Simulation summary

crystal; case; functional; remark; lowest unoccupied energy level of the slab relative to vacuum after the reaction step and removal of any gaseous product [eV]
(110)-oriented silicon in which every top surface atom carries one H atom; etch step (*Si)(*SiH)2SiH + HCl(g) → (*Si)(*SiH)2SiCl + H2(g) (HCl replacing H), periodic slab with a lateral area of 1.25 nm²; HSE06-D3(BJ)//r²SCAN+rVV10; its k-points omit Γ, so the gap may be too wide; -3.20